First-principles data

At the PBEsol level, the ordered Ga$_{0.4}$Al$_{0.6}$As(11$\bar{2}$0) surface (Cm) (6.0 Å slab) shows a specific surface energy of 0.81 J/m². At the LDA level, the (11-20) surface of AlCu (R-3m) (5.6 Å film) (remark: doubtful: it includes the strain energy of another functional's geometry) shows a specific surface energy of 1.59 J/m². At the RPBE level, the B20 CoSi(001) surface (P2$_1$3) (4.4 Å slab) (remark: doubtful: it includes the strain energy of another functional's geometry) shows a specific surface energy of 1.68 J/m². At the PBEsol level, the (010) surface of Al5PAs3Sb (Imm2) (8.2 Å film) (remark: doubtful: it includes the strain energy of another functional's geometry) shows a specific surface energy of 0.75 J/m². At the PBE level, the (11-20) surface of ScInN2 (P3m1) (7.1 Å film) shows a specific surface energy of 1.38 J/m². According to LDA, the AlGaInAs$_3$(010) surface (Imm2) (8.2 Å slab) (remark: doubtful: it includes the strain energy of another functional's geometry) has a specific surface energy of 0.77 J/m². At the PBE+D3(BJ) level, the B$_2$Te$_5$(100) surface (I4/m) (8.0 Å slab) (remark: doubtful: it includes the strain energy of another functional's geometry) shows a specific surface energy of 0.40 J/m². According to r2SCAN, the (010) surface of ZrTiGe2 (Amm2) (7.7 Å film) (remark: doubtful: it includes the strain energy of another functional's geometry) has a specific surface energy of 1.61 J/m². At the PET-OMat-S (machine-learned potential) level, the FeMn(101) surface (P4/mmm) (7.9 Å slab) shows a specific surface energy of 2.51 J/m². At the SevenNet-0 (machine-learned potential) level, the ordered Sc$_{0.5}$Al$_{0.5}$N(11$\bar{2}$0) surface (P3m1) (10.0 Å slab) shows a specific surface energy of 1.15 J/m². At the MACE-MPA-0 (machine-learned potential) level, the (110) surface of NiCu (C2/m) (7.1 Å film) shows a specific surface energy of 2.06 J/m². At the WC level, the MoW$_2$Si$_6$(001) surface (C2/m) (4.5 Å slab) (remark: doubtful: it includes the strain energy of another functional's geometry) shows a specific surface energy of 2.69 J/m². At the PBE level, the (001) surface of rock-salt ZrC (Fm-3m) (7.1 Å film) shows a specific surface energy of 1.62 J/m². Experimentally, ZrC (Fm-3m) has a mean surface energy of 0.9 J/m². According to LDA, the (100) surface of Al5PAs4 (I-4m2) (6.0 Å film) (remark: doubtful: it includes the strain energy of another functional's geometry) has a specific surface energy of 1.04 J/m². According to PW91, the tetragonal γ-AlLiO$_2$(001) surface (9.4 Å slab) (remark: doubtful: it includes the strain energy of another functional's geometry) has a specific surface energy of 1.74 J/m². At the r²SCAN+rVV10 level, the (010) surface of TiAlAs (Fdd2) (11.1 Å film) (remark: doubtful: it includes the strain energy of another functional's geometry) shows a specific surface energy of 1.85 J/m². According to r2SCAN, the FeB-type LaSi(010) surface (Pnma) (4.0 Å slab) (remark: doubtful: it includes the strain energy of another functional's geometry) has a specific surface energy of 0.89 J/m². At the WC level, the BiRb$_3$(0001) surface (P6$_3$/mmc) (11.6 Å slab) shows a specific surface energy of 0.23 J/m². According to MACE-MPA-0 (machine-learned potential), the ordered Mg$_{0.6}$Zn$_{0.4}$O(001) surface (Immm) (15.0 Å slab) has a specific surface energy of 1.90 J/m². At the AM05 level, the CsSi(001) surface (Cmcm) (9.7 Å slab) (remark: doubtful: it includes the strain energy of another functional's geometry) shows a specific surface energy of 0.27 J/m². According to SevenNet-0 (machine-learned potential), the ZrSi$_2$(001) surface (Cmcm) (7.4 Å slab) has a specific surface energy of 1.72 J/m². At the PBEsol level, the alpha-Ti(11$\bar{2}$0) surface (P6$_3$/mmc) (5.9 Å slab) (remark: doubtful: it includes the strain energy of another functional's geometry) shows a specific surface energy of 2.28 J/m². As measured, Ti (P63/mmc) has a mean surface energy of 1.7 J/m². According to PET-OMat-S (machine-learned potential), the MgBC(11$\bar{2}$0) surface (P$\bar{6}$m2) (10.0 Å slab) has a specific surface energy of 1.34 J/m². According to PBEsol+D3(BJ), the ordered Ga$_{0.5}$Al$_{0.5}$N(11$\bar{2}$0) surface (P3m1) (4.8 Å slab) (remark: doubtful: it includes the strain energy of another functional's geometry) has a specific surface energy of 2.59 J/m².